Calculated properties

We ran rVV10 on AgCd2BO4 (I-42m) and found that its calculated band gap is 0.00 eV.